Computed values

Task: estimate the r²SCAN result for the Al-F pair (Al_Hf–F_O) in m-hafnia (O site (3 × Hf, 2.04–2.14 Å), q = 0).
Answer: O Bader charge averaged over 2 atoms located 2.0 Å from the center of the defect -1.39 e, net atomic charge from Bader analysis for one O atom 2.3 Å from the center of the defect -1.43 e, Bader charge of one O atom 2.5 Å from the defect center (lower value of the 2 types at that distance) -1.44 e, Bader charge of one O atom 2.5 Å from the defect center (higher value of the 2 types at that distance) -1.30 e, net atomic charge from Bader analysis for one Hf atom 3.0 Å from the center of the defect 2.65 e and net atomic charge from Bader analysis for one O atom 3.0 Å from the center of the defect -1.44 e

Task: estimate the r²SCAN on r²SCAN+rVV10 geometries result for a surface O atom (bonded to H and Si, and to Sn of the adsorbate; donating an H bond to O; 0.1 Å below the adsorbate-free surface's top heavy atom) beside the adsorbed product of the step Sn-O-H* + Hf(NMe2)4 → Sn-O-Hf(NMe2)3* + HNMe2 (earlier: SnCl4 binds at O-H and loses Cl as HCl, then H2O replaces the grafted group's Cl with OH, releasing HCl (three times)) on silanol-terminated SiO2 (α-cristobalite, (101) face) with 4.9 single ≡Si–OH sites per nm² (surface concentration Γ = 0.61 nm⁻²) (remark: the product may have lower forms).
Answer: O Bader charge (ground state) -1.46 e and final-state Bader charge of O, including the core-hole charge -0.90 e

Q: What does r²SCAN give for a H interstitial defect (H_i) in α-aluminum oxide (R-3c, rhombohedral) (defect charge of +1)?
A: The net atomic charge from Bader analysis for one O atom 1.0 Å from the center of the defect is -1.58 e, the net atomic charge from Bader analysis for one O atom 1.7 Å from the center of the defect is -1.66 e, the net atomic charge from Bader analysis for one Al atom 2.0 Å from the center of the defect is 2.50 e, the net atomic charge from Bader analysis for one Al atom 2.1 Å from the center of the defect is 2.51 e, the net atomic charge from Bader analysis for one O atom 2.1 Å from the center of the defect is -1.67 e and the net atomic charge from Bader analysis for one O atom 2.3 Å from the center of the defect is -1.67 e.

Q: What does r²SCAN on r²SCAN+rVV10 geometries give for a surface O atom (bonded to H and Zn, and to Ga of the adsorbate; 0.7 Å above the adsorbate-free surface's top heavy atom; one of 2 alike) beside reacted GaMe3 (split into C2H6Ga (on O) and CH3 (on Zn)) on hydroxylated wurtzite ZnO(0001), with 5.6 bridging OH per nm² (coverage 0.92 per nm²) (remark: the slab has an unscreened polarization field; other products may be lower)?
A: The O Bader charge (ground state) is -1.30 e, the final-state Bader charge of O, including the core-hole charge is -1.02 e and the range of initial-state O 1s core-level shifts among like atoms (max − min) is 0.24 eV.